First-principles data

(010)-oriented NbO$_4$V surface in C2/m, terminated by half a layer of NbO4V, with NbO4V beneath; r2SCAN+U; energy of occupied surface states above the valence band maximum 0.22 eV; energy of the lowest unoccupied surface state below the CBM 0.19 eV; mean of the two principal surface stresses (tension positive) 2.3 N/m
(001)-oriented CaLa$_2$Se$_4$ surface in I$\bar{4}$2d, terminated by half a layer of La, with 2 Se beneath; r2SCAN+rVV10; energy of occupied surface states above the valence band maximum 0.19 eV; mean of the two principal surface stresses (tension positive) 0.7 N/m
(100)-oriented Cu$_3$Sb$_4$Y$_3$ surface in I$\bar{4}$3d, terminated by half a layer of Y$_2$Cu$_2$, with 2 Sb beneath; DFT (r2SCAN); energy of occupied surface states above the valence band maximum 0.15 eV; mean of the two principal surface stresses (tension positive) 0.0 N/m
(12$\bar{1}$)-oriented BaF$_7$MgMn surface in P2$_1$/c, terminated by 4 F, with F beneath; r2SCAN+U; energy of occupied surface states above the valence band maximum 0.28 eV; mean of the two principal surface stresses (tension positive) 0.5 N/m
Sr2Ca(PO4)2 in R-3m, (01-15) surface, ending in O over 2 O; DFT (r2SCAN); energy of occupied surface states above the valence band maximum 0.32 eV; energy of the lowest unoccupied surface state below the CBM 0.95 eV; mean of the two principal surface stresses (tension positive) 1.4 N/m
(001)-oriented CsNdO$_{12}$P$_4$ surface in P2$_1$, O-terminated, with P and O beneath; DFT (r2SCAN) (remark: 4f levels left out); energy of occupied surface states above the valence band maximum 0.47 eV; mean of the two principal surface stresses (tension positive) 0.2 N/m
NaMgF3 in Pnma, (100) surface, ending in 2 F over Na; DFT (r2SCAN); energy of occupied surface states above the valence band maximum 0.84 eV; energy of the lowest unoccupied surface state below the CBM 0.29 eV; mean of the two principal surface stresses (tension positive) 0.3 N/m
(110)-oriented K2NiF4-type Ba$_2$O$_4$Sn surface, terminated by half a layer of O, with Ba$_2$SnO$_2$ beneath; DFT (r2SCAN); energy of occupied surface states above the valence band maximum 0.34 eV; energy of the lowest unoccupied surface state below the CBM 0.40 eV; mean of the two principal surface stresses (tension positive) 0.6 N/m
(100)-oriented CCsNS surface in Pnma, S-terminated, with C (out of CsC), N, Cs (out of CsC) and S beneath; r2SCAN+rVV10; energy of occupied surface states above the valence band maximum 0.99 eV; mean of the two principal surface stresses (tension positive) 0.1 N/m
(110)-oriented AsCaFMgO$_4$ surface in C2/c, O-terminated, with CaAsO beneath; DFT (r2SCAN); energy of occupied surface states above the valence band maximum 1.05 eV; mean of the two principal surface stresses (tension positive) 1.9 N/m
(001)-oriented AlBaF$_5$ surface in P2$_1$2$_1$2$_1$, terminated by 2 F, with Ba beneath; DFT (r2SCAN); energy of occupied surface states above the valence band maximum 0.20 eV; mean of the two principal surface stresses (tension positive) 0.8 N/m
smithsonite (CO$_3$Zn), (01$\bar{1}$8) face, O-terminated, with ZnCO beneath; DFT (r2SCAN); energy of occupied surface states above the valence band maximum 0.54 eV; mean of the two principal surface stresses (tension positive) 0.9 N/m
α-AlF3 in R-3c, (10-14) surface, ending in F over AlF; DFT (r2SCAN); energy of occupied surface states above the valence band maximum 2.09 eV; mean of the two principal surface stresses (tension positive) -0.3 N/m
(010)-oriented O$_6$Sr$_2$TaYb surface in P2$_1$/c, O-terminated, with O and SrO beneath; DFT (r2SCAN); energy of occupied surface states above the valence band maximum 0.26 eV; mean of the two principal surface stresses (tension positive) 1.0 N/m
CaSi2B2O8 in P-1, (001) surface, ending in O over 2 O; DFT (r2SCAN); energy of occupied surface states above the valence band maximum 0.41 eV; energy of the lowest unoccupied surface state below the CBM 1.17 eV; mean of the two principal surface stresses (tension positive) 3.7 N/m
(010)-oriented Gd$_2$O$_{15}$W$_4$ surface in P2$_1$/c, terminated by half a layer of O, with O, O, W, O, half a layer of O and W beneath; DFT (r2SCAN); energy of occupied surface states above the valence band maximum 0.43 eV; mean of the two principal surface stresses (tension positive) 0.0 N/m